PdCu (R-3m)
functional: DFT (r2SCAN)
mean Bader atomic volume of palladium: 15.1 Å³
mean Bader atomic volume of copper: 11.6 Å³

SrLa2Pd2 (P4/mbm)
functional: DFT (r2SCAN)
mean Bader atomic volume of strontium: 25.1 Å³
mean Bader atomic volume of lanthanum: 26.7 Å³
mean Bader atomic volume of palladium: 31.7 Å³

IrTe2Br (R3m)
functional: r²SCAN+rVV10
mean Bader atomic volume of iridium: 21.1 Å³
mean Bader atomic volume of tellurium: 29.4 Å³
mean Bader atomic volume of bromine: 40.0 Å³

magnesium dimolybdate (MgMo2O7) (P21/c)
functional: DFT (r2SCAN)
mean Bader atomic volume of magnesium: 4.7 Å³
mean Bader atomic volume of molybdenum: 11.2 Å³
mean Bader atomic volume of oxygen: 17.8 Å³

Sr2Pd4Ga3Sn (P-4m2)
functional: DFT (r2SCAN)
mean Bader atomic volume of strontium: 18.6 Å³
mean Bader atomic volume of palladium: 23.6 Å³
mean Bader atomic volume of gallium: 17.6 Å³
mean Bader atomic volume of tin: 23.0 Å³

palladium diarsenide (PdAs2) (Pnnm)
functional: DFT (r2SCAN)
mean Bader atomic volume of palladium: 17.2 Å³
mean Bader atomic volume of arsenic: 19.6 Å³

Co2NiPtN (P4/mmm)
functional: DFT (r2SCAN)
mean Bader atomic volume of cobalt: 9.2 Å³
mean Bader atomic volume of nickel: 9.4 Å³
mean Bader atomic volume of platinum: 18.8 Å³
mean Bader atomic volume of nitrogen: 8.0 Å³

Li3BrCl2 (Fdd2)
functional: DFT (r2SCAN)
mean Bader atomic volume of lithium: 3.7 Å³
mean Bader atomic volume of bromine: 43.9 Å³
mean Bader atomic volume of chlorine: 38.1 Å³

La4Ge3 (I-43d)
functional: DFT (r2SCAN)
mean Bader atomic volume of lanthanum: 25.0 Å³
mean Bader atomic volume of germanium: 35.8 Å³

Cr4SnTe8 (R-3m)
functional: r²SCAN+rVV10
mean Bader atomic volume of chromium: 12.1 Å³
mean Bader atomic volume of tin: 23.7 Å³
mean Bader atomic volume of tellurium: 37.7 Å³

Sc8Zr2In (C2/m)
functional: DFT (r2SCAN)
mean Bader atomic volume of scandium: 17.7 Å³
mean Bader atomic volume of zirconium: 39.7 Å³
mean Bader atomic volume of indium: 41.8 Å³

Au2Sb3Xe2F19 (P-1)
functional: r²SCAN+rVV10
mean Bader atomic volume of gold: 19.2 Å³
mean Bader atomic volume of antimony: 8.2 Å³
mean Bader atomic volume of xenon: 39.5 Å³
mean Bader atomic volume of fluorine: 15.4 Å³

FeInVF6 (C2)
functional: r²SCAN+U
mean Bader atomic volume of iron: 10.1 Å³
mean Bader atomic volume of indium: 30.7 Å³
mean Bader atomic volume of vanadium: 7.9 Å³
mean Bader atomic volume of fluorine: 16.0 Å³

LaAg2O4 (C2/c)
functional: DFT (r2SCAN)
mean Bader atomic volume of silver: 14.7 Å³
mean Bader atomic volume of lanthanum: 17.7 Å³
mean Bader atomic volume of oxygen: 12.4 Å³

Cs3RbCd2Sn2 (Pm)
functional: DFT (r2SCAN)
mean Bader atomic volume of cesium: 45.1 Å³
mean Bader atomic volume of rubidium: 35.5 Å³
mean Bader atomic volume of cadmium: 40.7 Å³
mean Bader atomic volume of tin: 56.6 Å³

La8CoIr2 (C2/m)
functional: DFT (r2SCAN)
mean Bader atomic volume of lanthanum: 32.8 Å³
mean Bader atomic volume of cobalt: 27.5 Å³
mean Bader atomic volume of iridium: 35.7 Å³

TmAgSe2 (P212121)
functional: DFT (r2SCAN)
mean Bader atomic volume of silver: 21.4 Å³
mean Bader atomic volume of thulium: 15.1 Å³
mean Bader atomic volume of selenium: 30.0 Å³

Na5Nb2F13 (C2/m)
functional: DFT (r2SCAN)
mean Bader atomic volume of sodium: 8.2 Å³
mean Bader atomic volume of niobium: 10.4 Å³
mean Bader atomic volume of fluorine: 14.9 Å³

Ni3As2Se2 (C2/m)
functional: DFT (r2SCAN)
mean Bader atomic volume of nickel: 11.0 Å³
mean Bader atomic volume of arsenic: 18.4 Å³
mean Bader atomic volume of selenium: 20.7 Å³

Mg2In5Bi5 (C2/m)
functional: r²SCAN+rVV10
mean Bader atomic volume of magnesium: 8.9 Å³
mean Bader atomic volume of indium: 27.9 Å³
mean Bader atomic volume of bismuth: 39.7 Å³

orthorhombic GdTiO3
functional: r²SCAN+U
mean Bader atomic volume of gadolinium: 14.0 Å³
mean Bader atomic volume of titanium: 7.8 Å³
mean Bader atomic volume of oxygen: 12.5 Å³

SrCa2Sn3Te6 (C2/m)
functional: r²SCAN+rVV10
mean Bader atomic volume of strontium: 20.2 Å³
mean Bader atomic volume of calcium: 15.2 Å³
mean Bader atomic volume of tin: 25.8 Å³
mean Bader atomic volume of tellurium: 45.1 Å³

MgHfRh2 (P4/mmm)
functional: DFT (r2SCAN)
mean Bader atomic volume of magnesium: 5.2 Å³
mean Bader atomic volume of hafnium: 13.0 Å³
mean Bader atomic volume of rhodium: 22.6 Å³

PtSbS4 (C2/m)
functional: r²SCAN+rVV10
mean Bader atomic volume of platinum: 15.8 Å³
mean Bader atomic volume of antimony: 17.0 Å³
mean Bader atomic volume of sulfur: 23.6 Å³